DFT results

When TaZnNi (P6_3/mmc, hexagonal) is calculated with PET-OMat-S (machine-learned potential), the atomic volume is 14 Å^3/atom.
When TaPd2Ni (P4/mmm) is calculated with r²SCAN-L, the atomic volume is 15 Å^3/atom.
We ran DFT (r2SCAN) on TiRu3 (P6_3/mmc, hexagonal) and found that its atomic volume is 14 Å^3/atom.
We ran WC on Ba2Pb3SnS6 (C2, monoclinic) and found that its atomic volume is 28 Å^3/atom.
We ran DFT (PBEsol) on EuOH (R-3m, rhombohedral) (-3% biaxial strain in the (0001) plane) and found that its atomic volume is 13 Å^3/atom.
When Ca2ZnNi2 (Immm, orthorhombic) is calculated with DFT (r2SCAN), the atomic volume is 19 Å^3/atom.
When NaBrF2 (P63/mmc) (-0.5% uniaxial strain along [0001]) is calculated with BEEF-vdW, the atomic volume is 19 Å^3/atom.
When ordered In0.5Ga0.5N (P-4m2, tetragonal) (at 10 GPa) is calculated with DFT (r2SCAN), the atomic volume is 13 Å^3/atom.
When AuF2 (Cmce) is calculated with vdW-DF2, the atomic volume is 16 Å^3/atom.
We ran hybrid DFT (HSE06) on BeIn2SnAs2P2 (C2, monoclinic) and found that its atomic volume is 24 Å^3/atom.
We ran r²SCAN+SOC on ZrRhPtAu (Pmmm, orthorhombic) and found that its atomic volume is 16 Å^3/atom.
We ran PET-OMat-S (machine-learned potential) on MoGaO4 (I41md) and found that its atomic volume is 11 Å^3/atom.